V3S (P42/nbc) by DFT-r2SCAN -> percentage change in lattice constant a for a volume change of 1% 0.35, percent expansion of the c axis for 1% volume expansion 0.29
Li3Hg intermetallic (Fm-3m, No. 225) by DFT-r2SCAN -> plasma frequency 6.8 eV, RMS Fermi speed 0.88 ×10⁶ m/s, logarithmic average phonon frequency ω_log 7.1 meV, ħω̄_2 18 meV, λ⟨ω²⟩ 260 meV², median phonon energy weighted by α²F(ω)/ω 5.1 meV
LaSiP3 (P2_1/c, No. 14), conduction-band electrons by HSE06+SOC -> Seebeck coefficient (1e+18 cm⁻³ doping, 600 K) -528 uV/K, Seebeck coefficient (1e+19 cm⁻³ doping, 600 K) -334 uV/K, Seebeck coefficient (1e+20 cm⁻³ doping, 600 K) -177 uV/K, Seebeck coefficient (1e+21 cm⁻³ doping, 600 K) -97 uV/K
Ca2Mo3O8 (calcium molybdenum oxide) (P-1, No. 2) by r2SCAN+U -> enthalpy of formation -2.47 eV atom⁻¹
Mg(HSeO3)2 (P2_1/c, No. 14) by DFT-r2SCAN -> hole polaron coupling constant α 7.1, electron polaron coupling constant α 3.4
Ti2Ir3In2 (R-3m) by DFT-r2SCAN -> maximum phonon energy 40 meV
calcium ferrite-type CaAl2O4 (Pnma), at 300 K by DFT-r2SCAN -> κ_lat (a axis) 11 W/m-K, κph ∥ b 22 W/m-K, κL along c 9.7 W/m-K
Ag4TiTe4 (silver titanium telluride) (I-42m, No. 121) by DFT-HSE06 -> high-frequency dielectric constant 8.48, n 2.91, refractive index anisotropy (Δn) 0.012, sub-bandgap reflectance 0.239, αel 44.1 Å³ per formula unit
YCo2Si2 (I4/mmm) by DFT-r2SCAN -> percentage change in lattice constant a for a volume change of 1% 0.31, percent expansion of the c axis for 1% volume expansion 0.39
SrCa2BN3 (P4/mmm) by r2SCAN+SOC (remark: The undoped crystal's own electrons and holes change the coefficient by 10 μV/K or more up to 10¹⁹ per cm³ at 600 K and up to 10¹⁹ at 900 K, and the second set's often at heavier doping and lower temperature too. Those values, of which some even have their sign reversed, hang on the gap, and on giving electrons and holes the same relaxation time. r2SCAN usually makes a gap too narrow. HSE06 gives these bands a gap of 0.87 eV) -> intrinsic S at 300 K -244 uV/K, intrinsic S at 600 K -118 uV/K, intrinsic S at 900 K -76 uV/K
MgMnIn4Se8 (magnesium manganese indium selenide) (R3m, No. 160), at 300 K by r2SCAN+rVV10 -> κ_lat (a axis) 2.9 W/m-K, κph ∥ b 2.9 W/m-K, κL along c 3.0 W/m-K
GaSiAsSe (P3m1, No. 156), at 300 K by r2SCAN+rVV10 -> κ_lat (a axis) 38 W/m-K, κph ∥ b 38 W/m-K, κL along c 2.2 W/m-K